Relaxed structures from a DFT study of W at the coincidence interface of Ir(111) with Ta-terminated WC-type TaN(0001)

They can include metastable forms and reference structures, such as a clean host or a free molecule. Learned potentials proposed many of the starting structures, and made any amorphous part.

A periodic cell (Ir95N39Ta52W), relaxed in r2SCAN with the first 42 atoms held:
187
Lattice="10.8748 0 0 -5.4374 9.4178 0 -5.4374 3.1393 24.319" pbc="T T T"
N 0.795 2.905 20.418
N 3.692 3.577 20.423
N -1.303 5.081 20.423
N 1.629 5.771 20.401
N -6.347 6.482 20.418
N -0.437 7.926 20.418
N 2.497 8.655 20.423
N -4.267 4.31 20.462
N -3.405 7.219 20.454
N -5.475 9.406 20.454
N -2.546 10.105 20.454
N 0.405 10.814 20.462
N -7.564 11.607 20.462
Ta 5.283 3.018 21.908
Ta -2.583 3.983 21.908
Ta 0.355 4.648 21.879
Ta 3.238 5.229 21.879
Ta -4.751 5.972 21.906
Ta -1.693 6.804 21.905
Ta 1.294 7.435 21.879
Ta -6.691 8.131 21.905
Ta -3.809 8.91 21.89
Ta -0.793 9.563 21.906
Ta -8.689 10.312 21.908
Ta -5.882 11.196 21.906
Ta -3.043 11.796 21.905
Ir 1.629 5.771 24.042
Ir 0.355 3.316 24.122
Ir 3.125 3.526 24.098
Ir -1.063 5.597 24.098
Ir -6.483 5.896 24.122
Ir -5.123 8.137 24.125
Ir 0.139 8.101 24.122
Ir -8.05 8.189 24.098
Ir -2.482 8.158 24.125
Ir -3.821 10.435 24.125
Ir -3.694 5.772 24.177
Ir -6.584 10.38 24.177
Ir -1.148 10.579 24.177
Ir -2.432 3.304 24.312
Ir -5.079 3.487 24.312
Ir -9.352 10.521 24.312
Ir 3.025 1.806 2.135
Ir 5.73 1.826 2.094
Ir 0.283 1.9 2.134
Ir 8.429 1.878 2.096
Ir -1.123 4.219 2.098
Ir 1.65 4.202 2.088
Ir 4.343 4.17 2.098
Ir 7.034 4.189 2.092
Ir -2.505 6.545 2.127
Ir 0.256 6.54 2.088
Ir 5.65 6.546 2.136
Ir 2.977 6.577 2.089
Ir -1.052 8.874 2.135
Ir 1.656 8.929 2.101
Ir 4.361 8.965 2.131
Ir -3.813 8.913 2.198
Ir -1.085 1.085 4.331
Ir 4.356 1.051 4.333
Ir 7.073 1.06 4.317
Ir -2.455 3.433 4.314
Ir 0.26 3.449 4.296
Ir 2.979 3.417 4.327
Ir 5.705 3.415 4.288
Ir -3.832 5.766 4.326
Ir -1.09 5.778 4.322
Ir 1.625 5.771 4.31
Ir 4.323 5.762 4.323
Ir -2.443 8.102 4.328
Ir 0.282 8.114 4.324
Ir 2.987 8.122 4.324
Ir 1.629 1.076 4.358
Ir -5.179 8.124 4.359
Ir -1.091 2.633 6.525
Ir 4.314 2.646 6.54
Ir 7.057 2.637 6.505
Ir -2.429 4.998 6.531
Ir 5.707 4.986 6.526
Ir -3.797 7.347 6.547
Ir -5.182 9.689 6.546
Ir 0.266 9.703 6.531
Ir 2.979 9.676 6.532
Ir 1.626 2.641 6.579
Ir 0.274 4.987 6.556
Ir 2.976 5.001 6.56
Ir 1.617 7.333 6.569
Ir 4.341 7.322 6.558
Ir -1.08 7.355 6.552
Ir -2.452 9.725 6.565
Ir 8.407 1.8 8.702
Ir 5.659 1.89 8.704
Ir -1.064 4.171 8.747
Ir 4.348 4.231 8.747
Ir 7.107 4.216 8.695
Ir -2.428 6.585 8.744
Ir 4.351 8.883 8.747
Ir 0.253 1.811 8.764
W 2.953 1.866 8.762
Ir 1.642 4.189 8.794
Ir 0.255 6.554 8.795
Ir 2.981 6.569 8.795
Ir 5.744 6.561 8.772
Ir -3.805 8.93 8.751
Ir 1.579 8.907 8.754
Ir -1.122 8.966 8.772
Ir -2.428 3.327 10.868
Ir 5.762 3.502 10.885
Ir 1.524 10.504 10.885
Ir -3.7 5.75 10.995
Ir -6.621 10.398 11.011
Ir -3.861 10.464 11.043
Ir -1.128 10.604 11.011
Ir 0.324 3.358 11.068
Ir 3.063 3.536 11.06
Ir -1.047 5.64 11.078
Ir 4.355 5.87 11.065
Ir -5.137 8.107 11.065
Ir 0.177 8.103 11.07
Ir -2.451 8.178 11.067
Ir 2.839 8.157 11.084
Ir 1.624 5.776 11.185
Ta -0.445 1.771 13.289
Ta 2.409 2.366 13.289
Ta 5.298 3.018 13.291
Ta -2.584 3.975 13.282
Ta 0.349 4.649 13.325
Ta 3.248 5.226 13.329
Ta -4.739 5.968 13.287
Ta -1.696 6.801 13.292
Ta 1.304 7.441 13.33
Ta 4.192 8.135 13.293
Ta -3.801 8.904 13.288
Ta -0.785 9.559 13.294
Ta 2.176 10.312 13.29
N -2.119 2.182 14.737
N -4.262 4.313 14.74
N -3.404 7.22 14.735
N -5.472 9.403 14.736
N -2.542 10.1 14.736
N 0.404 10.807 14.743
N 0.799 2.901 14.776
N 3.701 3.574 14.777
N -1.303 5.077 14.775
N 1.633 5.769 14.799
N 4.532 6.481 14.778
N -0.437 7.926 14.779
N 2.5 8.655 14.779
Ta 2.47 2.381 16.164
Ta 5.395 3.1 16.163
Ta -2.561 3.844 16.159
Ta 0.372 4.568 16.178
Ta 3.302 5.279 16.179
Ta -4.655 6.006 16.163
Ta -1.724 6.737 16.166
Ta 1.22 7.46 16.18
Ta -6.729 8.19 16.166
Ta -3.807 8.909 16.156
Ta -0.87 9.624 16.165
Ta 2.061 10.362 16.162
Ta -5.895 11.095 16.163
N 0.795 2.871 17.598
N 3.725 3.581 17.599
N -4.234 4.316 17.599
N -1.313 5.049 17.599
N 1.63 5.769 17.6
N -6.316 6.495 17.599
N -3.398 7.218 17.596
N -0.463 7.942 17.599
N 2.478 8.678 17.6
N -5.477 9.4 17.597
N -2.548 10.11 17.597
N 0.384 10.835 17.6
N -7.571 11.575 17.599
Ta 5.392 3.102 19.038
Ta -2.563 3.846 19.037
Ta 0.37 4.569 19.022
Ta 3.299 5.28 19.022
Ta -4.657 6.007 19.033
Ta -1.725 6.739 19.03
Ta 1.219 7.462 19.023
Ta -6.73 8.191 19.031
Ta -3.808 8.91 19.033
Ta -0.87 9.626 19.034
Ta -8.816 10.364 19.038
Ta -5.897 11.096 19.033
Ta -2.969 11.8 19.03

A periodic cell (Ir95N39Ta52W), relaxed in r2SCAN with the first 42 atoms held:
187
Lattice="10.8748 0 0 -5.4374 9.4178 0 -5.4374 3.1393 24.319" pbc="T T T"
N 0.795 2.905 20.418
N 3.692 3.577 20.423
N -1.303 5.081 20.423
N 1.629 5.771 20.401
N -6.347 6.482 20.418
N -0.437 7.926 20.418
N 2.497 8.655 20.423
N -4.267 4.31 20.462
N -3.405 7.219 20.454
N -5.475 9.406 20.454
N -2.546 10.105 20.454
N 0.405 10.814 20.462
N -7.564 11.607 20.462
Ta 5.283 3.018 21.908
Ta -2.583 3.983 21.908
Ta 0.355 4.648 21.879
Ta 3.238 5.229 21.879
Ta -4.751 5.972 21.906
Ta -1.693 6.804 21.905
Ta 1.294 7.435 21.879
Ta -6.691 8.131 21.905
Ta -3.809 8.91 21.89
Ta -0.793 9.563 21.906
Ta -8.689 10.312 21.908
Ta -5.882 11.196 21.906
Ta -3.043 11.796 21.905
Ir 1.629 5.771 24.042
Ir 0.355 3.316 24.122
Ir 3.125 3.526 24.098
Ir -1.063 5.597 24.098
Ir -6.483 5.896 24.122
Ir -5.123 8.137 24.125
Ir 0.139 8.101 24.122
Ir -8.05 8.189 24.098
Ir -2.482 8.158 24.125
Ir -3.821 10.435 24.125
Ir -3.694 5.772 24.177
Ir -6.584 10.38 24.177
Ir -1.148 10.579 24.177
Ir -2.432 3.304 24.312
Ir -5.079 3.487 24.312
Ir -9.352 10.521 24.312
Ir 3.026 1.805 2.129
Ir 5.732 1.824 2.098
Ir 0.285 1.897 2.136
Ir 8.429 1.877 2.093
Ir -1.12 4.217 2.098
Ir 1.649 4.199 2.085
Ir 4.348 4.167 2.098
Ir 7.033 4.19 2.094
Ir -2.506 6.543 2.131
Ir 0.256 6.539 2.087
Ir 5.654 6.544 2.137
Ir 2.979 6.575 2.089
Ir -1.055 8.871 2.134
Ir 1.658 8.927 2.098
Ir 4.363 8.963 2.13
Ir -3.81 8.909 2.202
Ir 4.363 1.047 4.328
Ir -1.089 1.083 4.332
Ir 7.076 1.057 4.313
Ir -2.443 3.435 4.289
Ir 0.271 3.438 4.322
Ir 2.974 3.422 4.303
Ir 5.694 3.405 4.312
Ir -3.828 5.761 4.33
Ir -1.088 5.773 4.322
Ir 1.628 5.769 4.309
Ir 4.324 5.758 4.322
Ir 0.288 8.097 4.299
Ir 2.986 8.12 4.324
Ir 1.632 1.076 4.358
Ir -5.181 8.12 4.358
Ir -2.439 8.118 4.359
Ir -1.099 2.627 6.528
Ir 1.616 2.648 6.549
Ir 7.053 2.622 6.519
Ir -2.426 4.987 6.526
Ir 5.711 4.99 6.525
Ir -1.069 7.346 6.55
Ir -2.454 9.702 6.544
Ir 0.265 9.707 6.542
Ir 2.984 9.668 6.525
Ir 4.349 2.639 6.551
Ir 0.275 4.988 6.567
Ir 2.978 4.986 6.555
Ir -3.795 7.334 6.553
Ir 1.619 7.331 6.558
Ir 4.335 7.316 6.558
Ir -5.177 9.691 6.553
Ir 8.394 1.794 8.701
Ir 2.963 1.86 8.736
W 5.665 1.88 8.723
Ir 4.363 4.231 8.744
Ir 7.107 4.198 8.695
Ir -2.428 6.572 8.749
Ir -3.808 8.91 8.748
Ir 1.58 8.903 8.745
Ir 4.345 8.877 8.745
Ir 0.242 1.807 8.773
Ir -1.07 4.165 8.751
Ir 1.642 4.195 8.794
Ir 0.256 6.552 8.793
Ir 2.982 6.567 8.796
Ir 5.748 6.553 8.766
Ir -1.11 8.965 8.769
Ir -2.428 3.312 10.883
Ir 5.762 3.499 10.874
Ir 1.525 10.491 10.887
Ir -3.696 5.738 11.013
Ir -6.614 10.386 11.011
Ir -1.146 10.594 10.996
Ir 0.332 3.356 11.052
Ir 3.081 3.529 11.095
Ir -1.049 5.636 11.077
Ir 4.367 5.862 11.055
Ir -5.133 8.103 11.053
Ir 0.182 8.104 11.07
Ir 2.846 8.147 11.079
Ir -2.45 8.168 11.058
Ir -3.847 10.463 11.055
Ir 1.627 5.772 11.181
Ta -0.448 1.774 13.288
Ta 2.398 2.37 13.296
Ta 5.292 3.005 13.29
Ta -2.591 3.985 13.286
Ta 0.346 4.651 13.323
Ta 3.245 5.223 13.324
Ta -4.746 5.982 13.29
Ta -1.696 6.809 13.292
Ta 1.303 7.445 13.326
Ta 4.188 8.148 13.291
Ta -3.803 8.917 13.285
Ta -0.781 9.569 13.292
Ta 2.184 10.328 13.303
N -2.121 2.188 14.743
N -4.265 4.321 14.742
N -3.403 7.225 14.735
N -5.472 9.41 14.736
N -2.546 10.104 14.739
N 0.403 10.813 14.747
N 0.796 2.905 14.779
N 3.697 3.577 14.774
N -1.305 5.082 14.775
N 1.63 5.773 14.796
N 4.531 6.486 14.778
N -0.435 7.931 14.779
N 2.499 8.662 14.777
Ta 2.469 2.384 16.166
Ta 5.393 3.106 16.162
Ta -2.563 3.849 16.162
Ta 0.371 4.571 16.177
Ta 3.3 5.283 16.177
Ta -4.657 6.01 16.163
Ta -1.724 6.741 16.165
Ta 1.22 7.463 16.179
Ta -6.73 8.193 16.166
Ta -3.808 8.912 16.156
Ta -0.869 9.627 16.165
Ta 2.06 10.366 16.165
Ta -5.896 11.099 16.164
N 0.794 2.873 17.599
N 3.725 3.584 17.599
N -4.235 4.319 17.599
N -1.313 5.052 17.599
N 1.63 5.772 17.599
N -6.318 6.498 17.598
N -3.398 7.22 17.597
N -0.463 7.945 17.599
N 2.477 8.68 17.6
N -5.477 9.402 17.597
N -2.548 10.112 17.597
N 0.383 10.839 17.601
N -7.572 11.578 17.6
Ta 5.392 3.103 19.038
Ta -2.564 3.848 19.038
Ta 0.369 4.571 19.022
Ta 3.299 5.282 19.022
Ta -4.657 6.009 19.033
Ta -1.725 6.74 19.03
Ta 1.219 7.463 19.022
Ta -6.73 8.192 19.031
Ta -3.809 8.911 19.033
Ta -0.871 9.627 19.034
Ta -8.816 10.365 19.039
Ta -5.897 11.097 19.033
Ta -2.97 11.801 19.03

A periodic cell (Ir95N39Ta52W), relaxed in r2SCAN with the first 42 atoms held:
187
Lattice="10.8748 0 0 -5.4374 9.4178 0 -5.4374 3.1393 24.319" pbc="T T T"
N 0.795 2.905 20.418
N 3.692 3.577 20.423
N -1.303 5.081 20.423
N 1.629 5.771 20.401
N -6.347 6.482 20.418
N -0.437 7.926 20.418
N 2.497 8.655 20.423
N -4.267 4.31 20.462
N -3.405 7.219 20.454
N -5.475 9.406 20.454
N -2.546 10.105 20.454
N 0.405 10.814 20.462
N -7.564 11.607 20.462
Ta 5.283 3.018 21.908
Ta -2.583 3.983 21.908
Ta 0.355 4.648 21.879
Ta 3.238 5.229 21.879
Ta -4.751 5.972 21.906
Ta -1.693 6.804 21.905
Ta 1.294 7.435 21.879
Ta -6.691 8.131 21.905
Ta -3.809 8.91 21.89
Ta -0.793 9.563 21.906
Ta -8.689 10.312 21.908
Ta -5.882 11.196 21.906
Ta -3.043 11.796 21.905
Ir 1.629 5.771 24.042
Ir 0.355 3.316 24.122
Ir 3.125 3.526 24.098
Ir -1.063 5.597 24.098
Ir -6.483 5.896 24.122
Ir -5.123 8.137 24.125
Ir 0.139 8.101 24.122
Ir -8.05 8.189 24.098
Ir -2.482 8.158 24.125
Ir -3.821 10.435 24.125
Ir -3.694 5.772 24.177
Ir -6.584 10.38 24.177
Ir -1.148 10.579 24.177
Ir -2.432 3.304 24.312
Ir -5.079 3.487 24.312
Ir -9.352 10.521 24.312
Ir 3.017 1.804 2.131
Ir 5.723 1.822 2.094
Ir 0.275 1.896 2.135
Ir 8.42 1.876 2.093
Ir -1.13 4.214 2.107
Ir 1.641 4.197 2.088
Ir 4.337 4.166 2.098
Ir 7.024 4.187 2.092
Ir -2.514 6.541 2.127
Ir 0.248 6.535 2.084
Ir 5.645 6.542 2.134
Ir 2.969 6.574 2.087
Ir -1.062 8.868 2.136
Ir 1.648 8.924 2.098
Ir 4.354 8.963 2.128
Ir -3.819 8.908 2.199
Ir 4.347 1.043 4.33
Ir 7.061 1.05 4.31
Ir -1.103 1.075 4.33
Ir -2.47 3.425 4.305
Ir 0.254 3.437 4.315
Ir 2.968 3.414 4.324
Ir 5.678 3.404 4.308
Ir -3.847 5.762 4.324
Ir -1.103 5.771 4.315
Ir 1.614 5.768 4.305
Ir 4.309 5.76 4.318
Ir 0.275 8.107 4.317
Ir 2.974 8.117 4.323
Ir 1.614 1.069 4.355
Ir -5.195 8.117 4.355
Ir -2.456 8.114 4.352
Ir -1.117 2.623 6.529
Ir 1.584 2.649 6.53
Ir 4.308 2.643 6.525
Ir 7.056 2.631 6.485
Ir -2.446 4.987 6.519
Ir 5.691 4.983 6.526
Ir -3.814 7.334 6.545
Ir -1.088 7.322 6.522
Ir -5.196 9.686 6.548
Ir -2.469 9.698 6.545
Ir 0.242 9.692 6.533
Ir 2.958 9.666 6.532
Ir 0.253 4.981 6.56
Ir 2.956 4.991 6.561
Ir 1.602 7.329 6.568
Ir 4.322 7.319 6.553
Ir 8.372 1.788 8.709
Ir 2.934 1.858 8.746
Ir 5.635 1.876 8.708
Ir 7.085 4.205 8.691
Ir 4.33 4.253 8.737
Ir -2.445 6.572 8.744
Ir -3.838 8.904 8.745
Ir 0.219 1.808 8.759
Ir -1.097 4.161 8.756
Ir 1.607 4.191 8.79
Ir 0.233 6.547 8.793
Ir 2.956 6.565 8.801
Ir 5.731 6.556 8.769
Ir -1.14 8.939 8.784
Ir 1.567 8.901 8.76
Ir 4.326 8.879 8.755
Ir -2.476 3.309 10.879
Ir 5.723 3.488 10.86
Ir 1.428 10.469 10.927
W -1.195 10.59 10.89
Ir -3.726 5.731 10.997
Ir -6.648 10.391 11.016
Ir -3.868 10.475 11.041
Ir 0.283 3.354 11.055
Ir 3.046 3.502 11.068
Ir -1.078 5.628 11.084
Ir 4.339 5.852 11.051
Ir -5.158 8.104 11.056
Ir 0.143 8.055 11.103
Ir -2.471 8.188 11.071
Ir 2.817 8.153 11.099
Ir 1.595 5.78 11.188
Ta -0.43 1.764 13.29
Ta 2.411 2.368 13.297
Ta 5.329 3.021 13.286
Ta -2.557 3.992 13.281
Ta 0.353 4.652 13.325
Ta 3.256 5.22 13.322
Ta -4.729 5.994 13.286
Ta -1.668 6.829 13.294
Ta 1.324 7.442 13.336
Ta -6.669 8.145 13.294
Ta -3.781 8.925 13.284
Ta -0.737 9.568 13.307
Ta 2.224 10.323 13.301
N -2.101 2.191 14.745
N -4.243 4.324 14.734
N -3.39 7.228 14.736
N -5.458 9.408 14.739
N -2.53 10.104 14.739
N 0.432 10.823 14.747
N 0.809 2.904 14.779
N 3.715 3.572 14.766
N -1.287 5.086 14.78
N 1.644 5.771 14.799
N 4.543 6.485 14.779
N -0.42 7.923 14.785
N 2.515 8.666 14.782
Ta 2.482 2.384 16.166
Ta 5.408 3.106 16.16
Ta -2.549 3.852 16.16
Ta 0.383 4.572 16.178
Ta 3.312 5.283 16.177
Ta -4.645 6.011 16.162
Ta -1.713 6.742 16.167
Ta 1.231 7.465 16.183
Ta -6.718 8.193 16.168
Ta -3.796 8.913 16.156
Ta -0.857 9.63 16.166
Ta 2.073 10.368 16.168
Ta -5.883 11.1 16.165
N 0.803 2.874 17.599
N 3.734 3.584 17.598
N -4.226 4.32 17.598
N -1.305 5.053 17.6
N 1.639 5.772 17.6
N -6.309 6.497 17.598
N -3.391 7.221 17.597
N -0.455 7.947 17.6
N 2.486 8.681 17.602
N -5.469 9.402 17.598
N -2.539 10.112 17.598
N 0.392 10.84 17.601
N -7.563 11.58 17.601
Ta 5.396 3.104 19.037
Ta -2.559 3.848 19.038
Ta 0.374 4.571 19.022
Ta 3.303 5.281 19.022
Ta -4.653 6.009 19.033
Ta -1.721 6.74 19.031
Ta 1.223 7.463 19.023
Ta -6.726 8.192 19.032
Ta -3.804 8.911 19.033
Ta -0.866 9.627 19.034
Ta -8.811 10.366 19.04
Ta -5.893 11.098 19.034
Ta -2.965 11.801 19.03

A slab (Ir95N39Ta52W, net moment 3.9 μB), relaxed in r2SCAN with the first 42 atoms held:
187
Lattice="10.8748 0 0 -5.4374 9.4178 0 0 0 34.94" pbc="T T F"
N 0.794 2.904 13.614
N 3.691 3.576 13.62
N -1.304 5.081 13.62
N 1.628 5.771 13.597
N 4.528 6.481 13.614
N -0.437 7.926 13.614
N 2.497 8.654 13.62
N 2.89 0.687 13.651
N 5.841 1.395 13.658
N 8.748 2.189 13.658
N 6.608 4.309 13.658
N -3.405 7.219 13.651
N 5.399 9.405 13.651
Ta 4.644 0.145 15.103
Ta 7.623 0.894 15.105
Ta -0.446 1.777 15.103
Ta 2.394 2.377 15.102
Ta 5.282 3.017 15.105
Ta 8.292 3.983 15.105
Ta 0.354 4.648 15.075
Ta 3.237 5.228 15.075
Ta 6.123 5.971 15.103
Ta -1.693 6.804 15.102
Ta 1.293 7.435 15.075
Ta 4.184 8.131 15.102
Ta -3.809 8.91 15.086
Ir 1.628 5.771 17.238
Ir 1.616 1.017 17.322
Ir 0.355 3.316 17.318
Ir 3.124 3.526 17.295
Ir -1.064 5.597 17.295
Ir 4.391 5.895 17.318
Ir 0.139 8.101 17.318
Ir 5.751 8.137 17.322
Ir -2.483 8.158 17.322
Ir 2.824 8.189 17.295
Ir 9.727 0.962 17.374
Ir 4.289 1.16 17.374
Ir 7.18 5.771 17.374
Ir 6.96 1.103 17.509
Ir 8.442 3.304 17.509
Ir 5.795 3.487 17.509
Ta 4.556 0.216 6.505
Ta 7.484 0.942 6.506
Ta -0.464 1.665 6.505
Ta 2.465 2.388 6.504
Ta 5.393 3.113 6.506
Ta 8.319 3.838 6.506
Ta 0.372 4.562 6.5
Ta 3.302 5.287 6.5
Ta 6.229 6.012 6.506
Ta -1.72 6.736 6.504
Ta 1.209 7.462 6.5
Ta 4.138 8.186 6.504
Ta -3.809 8.91 6.507
N 2.883 0.697 7.97
N 5.811 1.423 7.97
N 8.739 2.149 7.97
N 0.792 2.872 7.966
N 3.72 3.595 7.966
N 6.646 4.321 7.971
N -1.302 5.046 7.966
N 1.628 5.77 7.961
N 4.557 6.495 7.966
N -3.393 7.22 7.97
N -0.464 7.944 7.966
N 2.466 8.67 7.966
N 5.394 9.394 7.97
Ta 4.557 0.215 9.36
Ta 7.486 0.942 9.361
Ta -0.463 1.667 9.36
Ta 2.465 2.388 9.357
Ta 5.393 3.112 9.361
Ta 8.318 3.84 9.361
Ta 0.372 4.564 9.351
Ta 3.301 5.286 9.351
Ta 6.227 6.012 9.36
Ta -1.72 6.737 9.357
Ta 1.211 7.462 9.351
Ta 4.139 8.187 9.357
Ta -3.809 8.91 9.362
N 2.886 0.696 10.799
N 5.815 1.421 10.8
N 8.738 2.153 10.8
N 0.792 2.873 10.789
N 3.721 3.59 10.789
N 6.643 4.319 10.8
N -1.307 5.048 10.789
N 1.628 5.771 10.778
N 4.555 6.495 10.789
N -3.395 7.218 10.799
N -0.463 7.943 10.789
N 2.47 8.673 10.789
N 5.394 9.397 10.799
Ta 4.565 0.209 12.232
Ta 7.494 0.944 12.236
Ta -0.461 1.677 12.232
Ta 2.466 2.384 12.226
Ta 5.39 3.104 12.236
Ta 8.312 3.846 12.236
Ta 0.37 4.569 12.212
Ta 3.297 5.282 12.212
Ta 6.218 6.008 12.232
Ta -1.724 6.738 12.226
Ta 1.217 7.46 12.212
Ta 4.142 8.189 12.226
Ta -3.809 8.91 12.234
Ir 0.256 0.257 19.61
Ir 2.978 0.3 19.61
Ir 5.649 0.263 19.648
Ir 8.371 0.262 19.644
Ir -1.047 2.589 19.648
Ir 1.657 2.65 19.622
Ir 4.362 2.688 19.643
Ir -2.408 4.946 19.644
Ir 0.296 4.966 19.616
Ir 2.994 5.02 19.617
Ir 5.724 5.045 19.648
Ir -3.783 7.34 19.61
Ir -1.087 7.309 19.622
Ir 1.599 7.33 19.616
Ir 4.319 7.356 19.622
Ir 7.067 2.632 19.714
Ir 0.288 1.835 21.841
Ir 2.999 1.853 21.844
Ir -1.057 4.187 21.828
Ir 1.647 4.199 21.844
Ir 4.348 4.236 21.828
Ir -2.445 6.547 21.845
Ir 0.262 6.545 21.844
Ir 2.985 6.571 21.844
Ir 5.713 6.576 21.841
Ir -3.807 8.911 21.832
Ir -1.106 8.903 21.842
Ir 1.604 8.892 21.828
Ir 4.341 8.915 21.845
Ir 5.701 1.85 21.863
Ir 8.431 1.838 21.862
Ir 7.075 4.208 21.862
Ir 1.634 1.065 24.081
Ir 4.349 1.058 24.073
Ir 7.068 1.071 24.075
Ir 9.793 1.063 24.073
Ir 0.274 3.417 24.072
Ir 2.996 3.417 24.071
Ir 5.718 3.414 24.075
Ir 8.423 3.412 24.074
Ir -1.089 5.768 24.071
Ir 1.632 5.772 24.064
Ir 4.349 5.773 24.073
Ir 7.066 5.775 24.072
Ir -2.446 8.123 24.081
Ir 0.272 8.126 24.073
Ir 2.989 8.13 24.071
Ir 5.707 8.127 24.081
Ir 0.269 0.283 26.28
Ir 2.999 0.279 26.28
Ir 5.723 0.296 26.277
Ir 8.416 0.298 26.276
Ir -1.11 2.635 26.277
Ir 1.635 2.637 26.274
Ir 4.376 2.633 26.275
Ir -2.455 4.965 26.276
Ir 0.272 4.984 26.283
Ir 2.998 4.985 26.283
Ir 5.722 4.966 26.276
Ir -3.805 7.335 26.28
Ir -1.083 7.337 26.273
Ir 1.632 7.345 26.283
Ir 4.348 7.341 26.274
W 7.07 2.632 26.356
Ir 0.286 1.848 28.444
Ir 2.985 1.844 28.444
Ir 1.636 4.193 28.443
Ir -2.444 6.565 28.445
Ir 0.265 6.558 28.442
Ir 3 6.563 28.443
Ir 5.706 6.567 28.443
Ir -3.804 8.911 28.443
Ir -1.092 8.9 28.445
Ir 4.358 8.906 28.445
Ir 5.726 1.856 28.473
Ir 8.415 1.856 28.471
Ir -1.091 4.198 28.459
Ir 4.358 4.2 28.459
Ir 7.069 4.184 28.472
Ir 1.632 8.917 28.459
